Task: estimate the PBEsol result for WO$_{2}$ [P4$_{2}$/mnm, #136] (on the lattice of SnO2).
Answer: mean NN distance 2.012 angstrom and average nearest-neighbor distance at the 6-coordinate W site 2.076 angstrom

Task: estimate the PBE result for SrSbBr [Fmmm, #69] (on the lattice of BaSbBr).
Answer: mean NN distance 3.102 angstrom and average nearest-neighbor distance at the 4-coordinate Sr site 3.283 angstrom

Task: estimate the PBEsol result for a 2D form of ordered In$_{0.5}$Ga$_{0.5}$O.
Answer: mean NN distance 2.026 angstrom, separation of the outermost nuclei along the surface normal 4.223 angstrom, unit-cell parameter a 3.227 angstrom and average nearest-neighbor distance at the 3-coordinate O site 2.026 angstrom

Q: What does PBE give for Al2PAs [P3m1] (on the lattice of Ga2PAs)?
A: The mean NN distance is 2.416 angstrom and the average nearest-neighbor distance at the 4-coordinate Al site is 2.436 angstrom.

Q: What does PBE+D3(BJ) give for SbB$_{5}$P$_{6}$ [Amm2, #38] (on the lattice of AlB5P6)?
A: The mean NN distance is 1.876 angstrom and the average nearest-neighbor distance at the 3-coordinate Sb site is 2.288 angstrom.

Q: What does PBE give for Rb$_{3}$TiF$_{7}$ [P4/mbm, #127] (-1.5% uniaxial strain along [100], other dimensions held)?
A: The mean NN distance is 2.259 angstrom, the shortest Rb nearest-neighbour distance is 2.814 angstrom and the distance from Rb to its farthest first-shell neighbor is 3.104 angstrom.

Q: What does LDA give for ordered GaP$_{0.75}$Sb$_{0.25}$ [Amm2, #38] (on the lattice of Ga4P3As)?
A: The mean NN distance is 2.324 angstrom and the average nearest-neighbor distance at the 4-coordinate Sb site is 2.479 angstrom.

Q: What does PBEsol give for Ga4PAs2Sb [R3m] (on the lattice of Al4PAs2Sb)?
A: The mean NN distance is 2.451 angstrom and the average nearest-neighbor distance at the 4-coordinate Ga site is 2.492 angstrom.

Q: What does PBEsol give for InGaNAs [R3m, #160] (+2.25% shear strain between [0001] and [1-100])?
A: The mean NN distance is 2.237 angstrom, the shortest Ga nearest-neighbour distance is 2.131 angstrom and the distance from Ga to its farthest first-shell neighbor is 2.134 angstrom.

Q: What does PBEsol give for ordered Sn$_{0.5}$Si$_{0.5}$O$_{2}$ [P2, #3] (+2.4% biaxial strain in the (100) plane, other dimensions held)?
A: The mean NN distance is 1.722 angstrom, the shortest Si nearest-neighbour distance is 1.629 angstrom and the distance from Si to its farthest first-shell neighbor is 1.654 angstrom.

Q: What does PBE+D3(BJ) give for As$_{4}$OSe$_{4}$Te [Cm, #8] (on the lattice of Sb4OSe4Te)?
A: The mean NN distance is 2.413 angstrom and the As-site bond distance averaged over the first neighbor shell is 2.683 angstrom.

Q: What does PBE give for PbSiC2 [P-4m2] (on the lattice of SnSiC2)?
A: The mean NN distance is 1.980 angstrom and the average nearest-neighbor distance at the 4-coordinate Pb site is 2.210 angstrom.

Task: estimate the PBEsol result for wurtzite ZnS (-2.4% biaxial strain in the (0001) plane, other dimensions held).
Answer: mean NN distance 2.282 angstrom, shortest Zn nearest-neighbour distance 2.282 angstrom and distance from Zn to its farthest first-shell neighbor 2.291 angstrom

Task: estimate the PBE result for ScMnCo [Amm2, #38] (+2% biaxial strain in the (100) plane, other dimensions held) (remark: doubtful).
Answer: mean NN distance 2.565 angstrom, shortest Mn nearest-neighbour distance 2.356 angstrom and distance from Mn to its farthest first-shell neighbor 2.538 angstrom

Q: What does PBEsol give for GeSiN$_{2}$O [Cm, #8] (-1.5% biaxial strain in the (001) plane, other dimensions held)?
A: The mean NN distance is 1.705 angstrom, the shortest Ge nearest-neighbour distance is 1.759 angstrom and the distance from Ge to its farthest first-shell neighbor is 1.831 angstrom.

Q: What does PBE give for ordered Ga$_{0.4}$Al$_{0.6}$P$_{0.6}$As$_{0.4}$ [R3m, #160] (+2.25% uniaxial strain along [0001], other dimensions held)?
A: The mean NN distance is 2.432 angstrom, the shortest As nearest-neighbour distance is 2.456 angstrom and the distance from As to its farthest first-shell neighbor is 2.525 angstrom.

Q: What does PBEsol give for ordered CdS$_{0.5}$Se$_{0.5}$ [R$\bar{3}$m, #166] (on the lattice of Hg2SSe)?
A: The mean NN distance is 2.771 angstrom and the average nearest-neighbor distance at the 6-coordinate Cd site is 2.789 angstrom.

Task: estimate the PBE result for ZnV$_{2}$O$_{6}$ [C2, #5] (+2.4% biaxial strain in the (001) plane, other dimensions held) (remark: doubtful: this method may have relaxed the cell to another structure than the given one).
Answer: mean NN distance 1.762 angstrom, shortest Zn nearest-neighbour distance 1.971 angstrom and distance from Zn to its farthest first-shell neighbor 1.981 angstrom

Task: estimate the r2SCAN result for IrPdSi$_{2}$ [Pmn2$_{1}$, #31] (+3% biaxial strain in the (001) plane, other dimensions held).
Answer: mean NN distance 2.419 angstrom, shortest Ir nearest-neighbour distance 2.434 angstrom and distance from Ir to its farthest first-shell neighbor 3.035 angstrom

Task: estimate the PBE+D3(BJ) result for TiSSe [P3m1, #156] (on the lattice of MoSSe).
Answer: mean NN distance 2.444 angstrom and average nearest-neighbor distance at the 6-coordinate Ti site 2.459 angstrom

Q: What does PBE give for a 2D form of BiInSTe$_{2}$?
A: The mean NN distance is 2.906 angstrom, the separation of the outermost nuclei along the surface normal is 7.124 angstrom, the unit-cell parameter a is 4.188 angstrom and the average nearest-neighbor distance at the 3-coordinate In site is 2.653 angstrom.

Q: What does PBE give for ordered CdSnS$_{1.5}$Te$_{0.5}$ [Pmmm, #47] (on the lattice of Pb2Sn2S3Te)?
A: The mean NN distance is 2.984 angstrom and the average nearest-neighbor distance at the 6-coordinate Cd site is 3.045 angstrom.

Q: What does PBEsol give for MgZn4S4Se [R3m] (+2.4% biaxial strain in the (0001) plane, other dimensions held)?
A: The mean NN distance is 2.373 angstrom, the shortest S nearest-neighbour distance is 2.336 angstrom and the distance from S to its farthest first-shell neighbor is 2.479 angstrom.

Task: estimate the PBEsol result for V3Al2N [P4132] (on the lattice of V3Ga2N).
Answer: mean NN distance 2.166 angstrom and average nearest-neighbor distance at the 12-coordinate Al site 2.651 angstrom